DFT results

compound; case; theory; remark; result
amorphous Al2O3 film surface with an areal OH density of 7.2/nm²; inhibitor layer of phenol (bound by phenol + OH* → C6H5O* + H2O), 1.11 nm² cell; ωB97M-V//r2SCAN+rVV10; "r2SCAN+rVV10 missed its lab check on layers' densities and losses; one patch of a glass that a learned potential made; the slab has a lower form"; "reaction energy per added molecule (from 0 to 0.9 per nm²) -0.66 eV; reaction energy per added molecule (from 0.9 to 1.8 per nm²) -0.50 eV; reaction energy per added molecule (from 1.8 to 2.7 per nm²) -0.45 eV; reaction energy per added molecule (from 2.7 to 3.6 per nm²) -0.39 eV; reaction energy per added molecule (from 3.6 to 4.5 per nm²) 0.27 eV"
clean Mo(110) single-crystal surface; ordered monolayer of the carboxylic acid C7H6O2 (R-COOH → RCOO* + ½ H2, R = phenyl); BEEF-vdW on rev-vdW-DF2 geometries; "not checked against measurements; a small difference, which magnifies errors; at one density or more, a carboxylate has bent over, and binds through its carbon too"; "reaction energy per added molecule (on going from 3.58 to 4.09 per nm², negative if favourable) -1.5 eV; reaction energy per added molecule (on going from 4.09 to 4.77 per nm², negative if favourable) -2.3 eV"
clean (101) facet of anatase-phase TiO2; ordered monolayer of the thiol C8H18S (R-SH → RS* + H*, R = octyl, H* on a surface anion); BEEF-vdW on rev-vdW-DF2 geometries; "not checked against measurements; a small difference, which magnifies errors; at one density or more, protons moved, so the layer isn't quite the equation's product"; "reaction energy per added molecule (on going from 2.58 to 3.45 per nm², negative if favourable) -0.8 eV; reaction energy per added molecule (on going from 3.45 to 5.17 per nm², negative if favourable) -0.2 eV"
(0001) plane of low quartz (α-SiO2) with a silanol number of 9.7 OH/nm² (all geminal); ordered monolayer of the aminosilane C15H35NSi (O-H* + R-SiMe2(NMe2) → O-SiMe2R* + HNMe2, R = undecyl); r2SCAN+rVV10 on rev-vdW-DF2 geometries; "not checked against measurements; a small difference, which magnifies errors"; "reaction energy per added molecule (on going from 1.95 to 2.44 per nm², negative if favourable) -0.8 eV; reaction energy per added molecule (on going from 2.44 to 3.25 per nm², negative if favourable) -0.1 eV"
amorphous HfO2 film surface with an areal OH density of 6.7/nm²; inhibitor layer of benzaldehyde (bound by benzaldehyde → benzaldehyde*), 1.19 nm² cell; HSE06-D3(BJ)//r2SCAN+rVV10; "r2SCAN+rVV10 missed its lab check on layers' densities and losses; one more molecule would fit; one patch of a glass that a learned potential made; this layer may not form"; "reaction energy per added molecule (from 0 to 0.8 per nm²) -1.44 eV; reaction energy per added molecule (from 0.8 to 1.7 per nm²) -0.80 eV"
clean (110) facet of W; inhibitor layer of 1,3-dimethylimidazol-2-ylidene (bound by IMe → C5H7N2* + ½ H2), 1.48 nm² cell; rev-vdW-DF2//r2SCAN+rVV10; r2SCAN+rVV10 missed its lab check on layers' densities and losses; "reaction energy per added molecule (from 0 to 0.7 per nm²) -3.02 eV; reaction energy per added molecule (from 0.7 to 1.3 per nm²) -3.05 eV; reaction energy per added molecule (from 1.3 to 2 per nm²) -2.15 eV; reaction energy per added molecule (from 2 to 2.7 per nm²) -1.41 eV"
clean (111) facet of Cu; inhibitor layer of FC6H4NH2 (bound by FC6H4NH2 → C6H5NF* + ½ H2), 1.48 nm² cell; RPBE//r2SCAN+rVV10; r2SCAN+rVV10 missed its lab check on layers' densities and losses; "reaction energy per added molecule (from 0 to 0.7 per nm²) 1.35 eV; reaction energy per added molecule (from 0.7 to 1.3 per nm²) 1.27 eV; reaction energy per added molecule (from 1.3 to 2 per nm²) 1.39 eV; reaction energy per added molecule (from 2 to 2.7 per nm²) 1.05 eV; reaction energy per added molecule (from 2.7 to 3.4 per nm²) 0.97 eV; reaction energy per added molecule (from 3.4 to 4 per nm²) 1.23 eV"
pristine (111) face of Cu2O; ordered monolayer of the carboxylic acid C13H10O2 (R-COOH → RCOO* + H*, R = biphenyl-4-yl, H* on a surface anion); optB88-vdW on rev-vdW-DF2 geometries; "not checked against measurements; a non-stoichiometric surface may be more stable; a small difference, which magnifies errors; at one density or more, not every molecule is bonded to the surface; at one density or more, protons moved, so the layer isn't quite the equation's product; at one density or more, includes a rearrangement of the surface"; reaction energy per added molecule (on going from 3.23 to 4.84 per nm², negative if favourable) -1.9 eV
ruthenium (0001) surface with an ordered (2×2) oxygen adlayer in hcp hollows at 1/4 monolayer coverage; inhibitor layer of aniline (bound by aniline → C6H6N* + ½ H2), 1.76 nm² cell; r2SCAN+rVV10; this method missed its lab check on layers' densities and losses; "reaction energy per added molecule (from 3.4 to 4 per nm²) -1.15 eV; reaction energy per added molecule (from 4 to 4.5 per nm²) 1.12 eV"
clean Ir(111) single-crystal surface; ordered monolayer of the thiol C8H18S (R-SH → RS* + ½ H2, R = octyl); BEEF-vdW on rev-vdW-DF2 geometries; "not checked against measurements; a thicker slab probably binds a little more strongly; a small difference, which magnifies errors"; "reaction energy per added molecule (on going from 3.93 to 4.49 per nm², negative if favourable) -1.4 eV; reaction energy per added molecule (on going from 4.49 to 5.24 per nm², negative if favourable) -1.7 eV"
pristine (100) face of TiN; ordered monolayer of the thiol C11H24OS (R-SH → RS* + ½ H2, R = 11-hydroxyundecyl); optB88-vdW on rev-vdW-DF2 geometries; "not checked against measurements; a small difference, which magnifies errors"; "reaction energy per added molecule (on going from 3.20 to 3.74 per nm², negative if favourable) -2.5 eV; reaction energy per added molecule (on going from 3.74 to 4.48 per nm², negative if favourable) -3.0 eV"
Si(111) with every atop Si site capped by one H atom; ordered monolayer of the alkene C20H40 (Si-H* + R-CH=CH2 → Si-CH2CH2R*, R = octadecyl); rev-vdW-DF2; "not checked against measurements; a small difference, which magnifies errors"; "reaction energy per added molecule (on going from 3.13 to 3.91 per nm², negative if favourable) -3.2 eV; reaction energy per added molecule (on going from 3.91 to 5.21 per nm², negative if favourable) 0.7 eV"
clean Co(0001) single-crystal surface; ordered monolayer of the amine C8H19N (R-NH2 → RNH2*, R = octyl); rev-vdW-DF2; "not checked against measurements; a small difference, which magnifies errors"; "reaction energy per added molecule (on going from 3.81 to 4.76 per nm², negative if favourable) -1.2 eV; reaction energy per added molecule (on going from 4.76 to 5.44 per nm², negative if favourable) -0.7 eV"